## CaPd5AlGa in Cmmm
PET-OMAD-S (machine-learned potential) results
average volume per atom: 15.4 Å³/atom